DFT results

We ran PBE on hafnium silicate in Ima2 (remark: doubtful) and found that its unit cell dimension c is 10.87 Å.
We ran PBE on LaGaSc2O6 in R3 (ε_biax = -3.6% in the (10-10) plane) and found that its unit cell dimension c is 13.72 Å, its mass density is 5.538 g cm⁻³, its average nearest-neighbor distance ⟨dNN⟩ is 2.031 Å, its shortest bond length from Sc to its first coordination sphere is 2.022 Å, its d_max from Sc to its first coordination shell is 2.217 Å and its strain perpendicular to the (10-10) plane is 3.243 %.
We ran LDA on CuAu-I Ga0.5Al0.5As (uniaxial [100] strain of -1.5%) and found that its unit cell dimension c is 5.651 Å, its mass density is 4.656 g cm⁻³, its average nearest-neighbor distance ⟨dNN⟩ is 2.421 Å, its shortest bond length from As to its first coordination sphere is 2.420 Å, its d_max from As to its first coordination shell is 2.432 Å and its average lateral strain is 0.365 %.
We ran rev-vdW-DF2 on boron nitride in P-6m2 (uniaxial [11-20] strain of -0.5%) and found that its unit cell dimension c is 6.476 Å, its mass density is 2.341 g cm⁻³, its average nearest-neighbor distance ⟨dNN⟩ is 1.445 Å, its shortest bond length from N to its first coordination sphere is 1.445 Å, its d_max from N to its first coordination shell is 1.449 Å and its average lateral strain is 0.044 %. Experimentally, unstrained BN (phase not stated) has a density of 2.27 g/cm³ (theoretical density). Experimentally, unstrained BN (α-BN, graphite type, P-6m2) has a = 2.504, c = 6.674 Å.
We ran rev-vdW-DF2 on B2NAs in P-6m2 (remark: doubtful) and found that its unit cell dimension c is 6.628 Å.
When TiMoCN in P3m1 (-2.4% biaxial strain in the (10-10) plane) is calculated with PBEsol, the unit cell dimension c is 10.71 Å, the mass density is 7.278 g cm⁻³, the average nearest-neighbor distance ⟨dNN⟩ is 2.113 Å, the shortest bond length from N to its first coordination sphere is 2.127 Å, the d_max from N to its first coordination shell is 2.194 Å and the strain perpendicular to the (10-10) plane is 1.469 %.
When MgZn4O5 in I-4m2 (-3% biaxial strain in the (100) plane) is calculated with PBE, the unit cell dimension c is 22.30 Å, the mass density is 5.084 g cm⁻³, the average nearest-neighbor distance ⟨dNN⟩ is 1.978 Å, the shortest bond length from Zn to its first coordination sphere is 1.985 Å, the d_max from Zn to its first coordination shell is 1.992 Å and the strain perpendicular to the (100) plane is 2.861 %.
We ran PBEsol on BaAlSiH in P3m1 (ε_biax = +1% in the (10-10) plane) and found that its unit cell dimension c is 5.136 Å, its mass density is 3.874 g cm⁻³, its average nearest-neighbor distance ⟨dNN⟩ is 2.146 Å, its shortest bond length from H to its first coordination sphere is 1.753 Å, its d_max from H to its first coordination shell is 1.753 Å and its strain perpendicular to the (10-10) plane is -0.514 %.